First-principles data

GGA-PBEsol gives the (11-20) surface of LiBiO3 (space group R-3c) (5.4 Å film) an ionization energy of 7.01 eV.
GGA-PBE gives neutral Va_F in ordered Ba0.25Sr0.75F2 (space group Pm-3m, #221) (24 atoms/cell) a calculated widest gap near the Fermi level of 5.071 eV and a calculated gap between filled and empty levels of 0.340 eV.